DFT results

Within RPBE, a perfect crystal of fluorite CoSi2 (pulled normal to (111) at 0 K with the lateral lattice held and no shear, in its smallest cell, which allows no slip, tension positive) is found to have a σ$_{nn}$(ε = 0%) of 0.3 GPa, a σ$_{nn}$(ε = 3%) of 7.7 GPa, a σ$_{nn}$(ε = 6%) of 13.0 GPa, a σ$_{nn}$(ε = 9%) of 15.5 GPa, a σ$_{nn}$(ε = 12%) of 17.8 GPa and a σ$_{nn}$(ε = 15%) of 21.1 GPa.
Within PBEsol, fcc Al with Pb in place of Al at its Σ7 (321)[-111] symmetric tilt grain boundary (Pb at one atom per 0.30 nm² of GB, loading along the GB normal at 0 K, no Poisson relaxation, 52-site bicrystal cell, narrowest dimension 4.9 Å, GB separation 14 Å, strain from clean bicrystal length L$_{0}$, σ > 0 in tension) (remark: not fully relaxed) is found to have a σ$_{nn}$(ε = 20.25%) of 4.9 GPa and a σ$_{nn}$(ε = 21%) of 5.0 GPa.
fcc Au with Bi in place of Au at its Σ7 (321)[-111] symmetric tilt grain boundary (Bi at one atom per 0.32 nm² of GB, loading along the GB normal at 0 K, no Poisson relaxation, 44-site bicrystal cell, narrowest dimension 5.1 Å, GB separation 12 Å, strain from clean bicrystal length L$_{0}$, σ > 0 in tension) was studied in r2SCAN, where its σ$_{nn}$(ε = 0%) equals -3.9 GPa, its σ$_{nn}$(ε = 3%) equals 1.1 GPa, its σ$_{nn}$(ε = 6%) equals 4.6 GPa, its σ$_{nn}$(ε = 9%) equals 6.6 GPa, its σ$_{nn}$(ε = 9.75%) equals 6.9 GPa and its σ$_{nn}$(ε = 10.5%) equals 6.2 GPa.